| formula | symmetry | system | method | remark | net magnetic moment [μB per atom] | observed |
|---|---|---|---|---|---|---|
| Ca₂Fe₂OS₂F₂ | I4/mmm | - | PW91 | - | 0.7 | - |
| Ba₅Ti₄CrO₁₅ | Cmmm | - | r2SCAN | - | 0.1 | - |
| HfMn | P6̄m2 | - | LAK | not the ground state | 1.6 | - |
| manganese diselenide (MnSe₂) | Pnma | - | PBE | - | 0.0 | MnSe2 (P-3m1): saturation moment per atom = 1.3 μB (monolayer, film, approximate, MBE-grown on GaSe-seeded GaAs) |
| B1 iron(II) oxide | - | +3% uniaxial strain along [111] | LDA | - | 2.0 | - |
| RbK₂Mn₃F₉ | P6₃/mmc | - | PBE+U | - | 0.0 | - |
| orthorhombic manganese orthovanadate | - | - | PBE+U | - | 0.4 | - |
| yttrium chromite (YCrO₃) | Pnma | -1.5% biaxial strain in the (001) plane | WC | not the ground state | 0.6 | - |